Computed values

When TiSeTe in P-6m2 is calculated with PBE+D3(BJ), the density of states within about 0.2 eV of the Fermi level is 0.635 states/eV per atom. We ran PBE+D3(BJ) on NbWS3Se in P3m1 ((0001) in-plane biaxial strain of +2%) and found that its density of states within about 0.2 eV of the Fermi level is 0.464 states/eV per atom, its energy relative to the unstrained cell is 10.71 meV/atom and its mean in-plane stress, positive in tension is 4.749 GPa. When AgZr2 in I4/mmm is calculated with PBEsol, the density of states within about 0.2 eV of the Fermi level is 0.645 states/eV per atom and the mean Fermi velocity is 4.174 10⁵ m/s. We ran r2SCAN+rVV10 on NbWSe2Te2 in P3m1 and found that its density of states within about 0.2 eV of the Fermi level is 0.522 states/eV per atom. We ran WC on PdNiSi4 in R-3m (at p = 2.5 GPa) and found that its density of states within about 0.2 eV of the Fermi level is 0.336 states/eV per atom. We ran PBE on Hf2Zr2N3 in R3m (-2.25% (10-10) biaxial strain, out-of-plane dimension fixed) and found that its density of states within about 0.2 eV of the Fermi level is 0.567 states/eV per atom, its energy relative to the unstrained cell is 21.14 meV/atom and its mean in-plane stress, positive in tension is -11.93 GPa. We ran WC on WCrSi4 in Cmmm (+1.6% (001) biaxial strain, out-of-plane dimension fixed) and found that its density of states within about 0.2 eV of the Fermi level is 0.116 states/eV per atom. We ran PBEsol on GeSi2C2Sn in Cm (-1% uniaxial strain along [001]) and found that its density of states within about 0.2 eV of the Fermi level is 0.099 states/eV per atom, its energy relative to the unstrained cell is 0.653 meV/atom and its uniaxial stress, positive in tension is -1.385 GPa. When B2 NiMn is calculated with r2SCAN, the density of states within about 0.2 eV of the Fermi level is 0.484 states/eV per atom, the mean Fermi velocity is 4.835 10⁵ m/s, the spin polarisation near the Fermi level is -36.31 % and the largest spin moment on one atom is 3.770 μB. We ran PBEsol on Zn2RuPt in P4/mmm (at p = 2 GPa) and found that its density of states within about 0.2 eV of the Fermi level is 0.845 states/eV per atom. When Hf3C2 in P63/mmc is calculated with SCAN, the density of states within about 0.2 eV of the Fermi level is 0.238 states/eV per atom. When a 2D slab of NbWS4 (in-plane strain: +2.4%, biaxial) is calculated with GFN1-xTB (tight binding), the density of states within about 0.2 eV of the Fermi level is 0.898 states/eV per atom, the energy relative to the unstrained cell is 11.28 meV/atom and the mean in-plane stress, positive in tension is 2.157 N/m. When potassium triiodide in I4/mmm is calculated with LDA (remark: doubtful: it relaxed to a cell whose proportions differ from the given one's by over 8%), the density of states within about 0.2 eV of the Fermi level is 0.588 states/eV per atom. When PbHgSTe in P4/mmm is calculated with PBE, the density of states within about 0.2 eV of the Fermi level is 0.342 states/eV per atom and the mean Fermi velocity is 6.599 10⁵ m/s. We ran r2SCAN on ordered Sr0.5Ba0.5PbS3 in I-42m (at p = 3 GPa) (remark: doubtful) and found that its density of states within about 0.2 eV of the Fermi level is 0.076 states/eV per atom. We ran LAK on ZrWN2 in P-6m2 and found that its density of states within about 0.2 eV of the Fermi level is 0.081 states/eV per atom. We ran PBE on Nb3As in Pm-3n (strained +2.25% in shear between [001] and [110]) (remark: doubtful) and found that its density of states within about 0.2 eV of the Fermi level is 0.468 states/eV per atom. We ran PBEsol on V2O4Se in C2/m (at 6 GPa) and found that its density of states within about 0.2 eV of the Fermi level is 0.668 states/eV per atom. When CoNiSi4 in R-3m is calculated with WC, the density of states within about 0.2 eV of the Fermi level is 0.172 states/eV per atom. When A15 trivanadium silicide in Pm-3n (+1% (111) biaxial strain, out-of-plane dimension fixed) is calculated with r2SCAN, the density of states within about 0.2 eV of the Fermi level is 1.440 states/eV per atom, the energy relative to the unstrained cell is 3.483 meV/atom and the mean in-plane stress, positive in tension is 4.295 GPa. When In3AsSb2 in I4/mmm (-3% biaxial strain in the (001) plane) is calculated with PBE (remark: doubtful: the k-mesh, or the interpolation on it, may be too coarse), the density of states within about 0.2 eV of the Fermi level is 0.571 states/eV per atom. When a sheet of Sc4COCl4 (+1.5% biaxial strain in its plane) is calculated with PBEsol, the density of states within about 0.2 eV of the Fermi level is 0.314 states/eV per atom, the energy relative to the unstrained cell is 4.175 meV/atom and the mean in-plane stress, positive in tension is 2.421 N/m. We ran PBEsol on HfNb2O6 in P-3m1 (remark: doubtful) and found that its density of states within about 0.2 eV of the Fermi level is 0.248 states/eV per atom. When CoBiTe in P2/m (+1.2% axial strain in the [100] direction) is calculated with LDA, the density of states within about 0.2 eV of the Fermi level is 0.568 states/eV per atom. When a 2D slab of GeIn2Te4 (in-plane strain: -0.75%, biaxial) is calculated with LDA, the density of states within about 0.2 eV of the Fermi level is 0.247 states/eV per atom. We ran PBE on antiperovskite Ti3AlC and found that its density of states within about 0.2 eV of the Fermi level is 0.605 states/eV per atom. When HfMnSi2 in Pmn21 is calculated with r2SCAN, the density of states within about 0.2 eV of the Fermi level is 0.616 states/eV per atom, the spin polarisation near the Fermi level is -40.46 % and the largest spin moment on one atom is 2.253 μB. When Cr3Ru3P2 in Pm is calculated with r2SCAN, the density of states within about 0.2 eV of the Fermi level is 0.799 states/eV per atom. When CoAuCu2Sn4 in P3m1 is calculated with revTPSS, the density of states within about 0.2 eV of the Fermi level is 0.387 states/eV per atom. When ZrHfFe4 in F-43m is calculated with PBEsol, the density of states within about 0.2 eV of the Fermi level is 0.855 states/eV per atom, the spin polarisation near the Fermi level is -14.05 % and the largest spin moment on one atom is 1.700 μB. When IrCuSbAs in P3m1 (using the CoCuSbAs cell parameters) is calculated with PBEsol, the density of states within about 0.2 eV of the Fermi level is 0.571 states/eV per atom and the mean Fermi velocity is 5.784 10⁵ m/s. When MgCu2VO4 in P-6m2 is calculated with PBE (remark: doubtful), the density of states within about 0.2 eV of the Fermi level is 0.205 states/eV per atom.